## AgNCO (Pm)
sX-LDA results
remark: doubtful: it includes the strain energy of another functional's geometry
energy difference ΔE with respect to the Cmcm ordered configuration: 44.01 meV atom⁻¹

## Hf2V2SiGe (Fmm2)
MS1 results
remark: doubtful: it includes the strain energy of another functional's geometry
energy difference ΔE with respect to the Cmcm ordered configuration: -0.729 meV atom⁻¹

## Ba3ScAlO6 (Cmmm)
HSE12s results
remark: doubtful: it includes the strain energy of another functional's geometry
energy difference ΔE with respect to the Cmcm ordered configuration: 2.891 meV atom⁻¹

## LaCu2AsP (Fmm2)
AM05 results
remark: doubtful: it includes the strain energy of another functional's geometry
energy difference ΔE with respect to the Cmcm ordered configuration: -0.696 meV atom⁻¹